Simulation summary

formula & system & theory & minimum Mo-Mo bond length between adsorbate and surface [Å] & d(Mo–F) in the adsorbate [Å] \\
\hline
MoF adsorbed on F-precovered Mo(110) with 3.6 F atoms per nm² & periodic surface cell of 1.12 square nanometres & rev-vdW-DF2 & 2.47 & 1.89 \\